Computed values

| Formula | Space group | Theory | Remark | Result |
|---|---|---|---|---|
| CaSn(PO4)2 | P-3 | r2SCAN | - | V$_{zz}$(P) -3.60 ×10²¹ V/m²; EFG asymmetry parameter η at the P site 0.00 |
| thortveitite-type Sc$_{2}$Ge$_{2}$O$_{7}$ | - | GW (G0W0 from r2SCAN) | - | calculated VBM–CBM gap 7.15 eV |
| As1 Nb1 O4 | Pnna | r2SCAN | - | conduction-band effective mass 1.40 m0 |
| Cl1 Cu1 Er1 O6 Te2 | P2$_{1}$/c | r2SCAN+U | - | avg. spin mag. moment per Cu (own + induced) 1 μB |
| Ni1 Pt1 Ru1 Ti1 | Pmmm | r2SCAN | - | abs(C$_{Q}$) for Ni 3.86 MHz; highest nuclear quadrupole resonance frequency of nickel 1.93 MHz; V$_{zz}$(Ru) -6.15 ×10²¹ V/m²; EFG asymmetry parameter η at the Ru site 0.82; abs(C$_{Q}$) for Ru 68.4 MHz; highest nuclear quadrupole resonance frequency of ruthenium 18.6 MHz |
| Al1 Ba1 Mg11 | C2/m | r2SCAN | metallic, and in good metals electrons carry most of the heat | bulk modulus divided by modulus of rigidity 1.40; speed of sound (longitudinal) 5.67 km/s; transverse elastic wave velocity v$_{t}$ 3.43 km/s; average sound velocity 3.79 km/s; T$_{D}$ 388 K; minimal lattice thermal conductivity (k$_{min}$) 0.82 W/(m·K) |
| Cs2 Nb6 O18 Ti1 | P-3m1 | r2SCAN | - | energy separation between the two highest valence bands 0.00 eV |
| Cu4 Mg1 Sc3 | R-3m | r2SCAN | - | ε$_{1}$ at 633 nm -4.5; imaginary part of the dielectric constant at a wavelength of 633 nm 6.9 |
| Nb1 Pt6 Sn1 | P4/mmm | r2SCAN | - | interband imaginary permittivity ε″ at 0.5 eV 36; interband imaginary permittivity ε″ at 0.75 eV 31; interband imaginary permittivity ε″ at 1 eV 37; interband imaginary permittivity ε″ at 1.25 eV 33; interband imaginary permittivity ε″ at 1.5 eV 35; interband imaginary permittivity ε″ at 2 eV 31 |
| Bi1 La4 Sb2 | I-42d | r2SCAN+rVV10 | - | calculated VBM–CBM gap 0.00 eV |
| Pd9Pt2Au | P4/mmm | r2SCAN | - | volume 15.2 Å³ per atom |
| Br8 Ir1 Zn2 | C2/m | HSE06 | - | maximum absolute local magnetic moment on Ir (atomic-sphere integration) 0.55 μB |
| ordered SrTe$_{0.5}$S$_{0.5}$ | P4/mmm | r2SCAN+rVV10 shifted to the HSE06 gap | - | calculated onset energy in excess of the band gap E$_{g}$ 0.28 eV; lowest photon energy with direct absorption coefficient α$_{dir}$ ≥ 10 μm⁻¹ 3.51 eV; direct optical absorption coefficient α at λ = 589 nm 0.00 per μm; ideal PCE at 0.5 μm absorber thickness (direct transitions only) 5.2 % |
| Y5ScP6 | C2/m | r2SCAN | - | interband imaginary permittivity ε″ at 3 eV 9.6; interband imaginary permittivity ε″ at 5 eV 8.3 |
| La2IrSi3 | Fmmm | r2SCAN | - | La 5d orbital occupancy per atom 2.1; DOS-weighted average of E − E$_{F}$ over occupied La 5d states -2.51 eV; La 4f orbital occupancy per atom 0.2; DOS-weighted average of E − E$_{F}$ over occupied La 4f states -1.73 eV; Ir 5d orbital occupancy per atom 8.1; DOS-weighted average of E − E$_{F}$ over occupied Ir 5d states -2.64 eV |
| Ba2TiVS6 | C2/m | r2SCAN | - | NN V–S separation 2.15 angstrom; NN Ti–S separation 2.25 angstrom; NN Ba–S separation 3.14 angstrom |
| As1 O6 Sr2 Y1 | R-3 | r2SCAN shifted to the HSE06 gap | - | refractive index perpendicular to the c axis at 589 nm 1.92; refractive index for 589 nm light polarised parallel to the c-axis 1.90 |
| C$_{9}$H$_{14}$BrCl$_{3}$ | P-1 | r2SCAN+rVV10 | - | barycentre of the filled part of the Cl 3p band referenced to the valence band edge E$_{v}$ -2.46 eV |
| Bi1 La1 Rh1 | P-62m | r2SCAN | - | elastic stiffness constant C$_{11}$ 129 GPa; elastic stiffness constant C$_{12}$ 77.5 GPa; elastic stiffness constant C$_{13}$ 69.6 GPa; elastic stiffness constant C$_{33}$ 135 GPa; elastic stiffness constant C$_{44}$ 40.7 GPa |
| Mn1 S4 Zr1 | P2/m | r2SCAN+rVV10 | - | effective mass of holes in the c direction 0.50 m0; hole effective mass along the b axis 1.8 m0; hole eff. mass (a direction) 2.0 m0 |
| La1 Pd2 Zn5 | Immm | r2SCAN | - | Zn 3d orbital occupancy per atom 10; DOS-weighted average of E − E$_{F}$ over occupied Zn 3d states -7.34 eV |
| Fr2 Te5 | C2/m | r2SCAN+rVV10 shifted to the HSE06 gap | - | calculated onset energy in excess of the band gap E$_{g}$ 0.15 eV; lowest photon energy with direct absorption coefficient α$_{dir}$ ≥ 10 μm⁻¹ 1.46 eV; ideal PCE at 0.5 μm absorber thickness (direct transitions only) 28.0 % |
| C1 O6 Pb2 S2 | Pnma | r2SCAN | - | hole effective mass along the b axis 0.46 m0; effective mass of holes in the c direction 0.87 m0; hole eff. mass (a direction) 1.8 m0 |
| La2 Sb3 Y1 | Immm | r2SCAN+rVV10 | - | elastic stiffness constant C$_{44}$ 22.5 GPa; elastic stiffness constant C$_{55}$ 64.5 GPa; elastic stiffness constant C$_{66}$ 22.9 GPa |
| Co1 Pd2 Rb2 S4 | Fmmm | r2SCAN+rVV10 | - | abs(C$_{Q}$) for Co 128 MHz; highest nuclear quadrupole resonance frequency of cobalt 26.6 MHz; V$_{zz}$(S) -4.20 ×10²¹ V/m²; EFG asymmetry parameter η at the S site 0.99; abs(C$_{Q}$) for S 7.05 MHz; highest nuclear quadrupole resonance frequency of sulfur 4.06 MHz |
| Ga3 Ge1 Sr2 | Fmmm | r2SCAN | - | volume 25.2 Å³ per atom |
| Cd4 S6 Si1 | Cc | r2SCAN | - | energy separation between the two highest valence bands 0.00 eV |
| SrCaMg2Si2 | P-3m1 | HSE06 | - | calculated VBM–CBM gap 0.00 eV |
| Cu1 Hf4 P2 Pd1 | Pm | r2SCAN | - | 450 nm reflectance 40 %; 550 nm reflectance 41 %; 633 nm reflectance 46 %; 650 nm reflectance 46 % |
| Co3 La1 Zn2 | P6/mmm | r2SCAN | - | abs(C$_{Q}$) for Co 20.3 MHz; highest nuclear quadrupole resonance frequency of cobalt 4.31 MHz; V$_{zz}$(Zn) -9.39 ×10²¹ V/m²; EFG asymmetry parameter η at the Zn site 0.00; abs(C$_{Q}$) for Zn 27.7 MHz; highest nuclear quadrupole resonance frequency of zinc 8.31 MHz |
| As1 Au4 Ba2 Ge3 | P-4m2 | r2SCAN | - | average net Bader charge per Ba atom 1.33 e; average net Bader charge per Au atom -0.70 e; average net Bader charge per Ge atom 0.11 e; average net Bader charge per As atom -0.21 e |
| H1 K1 Mn1 O10 P3 | P-1 | r2SCAN+U | - | distance to the convex hull 0.0 meV atom⁻¹; density 2.73 g/cm³ |